Mo$_3$WReS$_9$Te (Cm, #8) by MACE-MPA-0 (machine-learned potential) (remark: doubtful: it includes the strain energy of another functional's geometry) => mixing energy relative to Mo$_4$ReS$_9$Te and W$_4$ReS$_9$Te in the Cm structure -1.837 meV/atom
SrMg$_2$H$_6$ (P4/mmm, #123), neutral H monovacancy (site 3 of 3), simulation box of 72 atoms by evGW0@r2SCAN (remark: doubtful) => calculated largest gap near E$_F$ 2.505 eV
Co(dca)2 (CoC$_4$N$_6$) (P4$_2$/mnm, #136) by vdW-DF-cx => total magnetic moment per atom 0.3 μB per atom
NiCuAl$_3$ (R3m, #160), (11$\bar{2}$0) surface, film 4.2 angstroms in thickness by HISS => work function Φ 4.4 eV
Cu2CdSiS3Se (Cm) by r²SCAN => formation energy per atom -0.6 eV/atom
Rb$_2$HgO$_2$ (I4/mmm, #139), (110) surface, film 8.7 angstroms in thickness by r2SCAN+D4 => calculated energy gap 2.6 eV
CaBi$_2$ZrO$_6$ (R3, #146) by HSE => calculated largest gap near E$_F$ 4.417 eV, calculated HOMO-LUMO gap 4.417 eV
Hf$_3$ZrPt$_4$Ga$_2$Bi$_2$ (C2, #5) by r²SCAN => formation energy per atom -0.9 eV/atom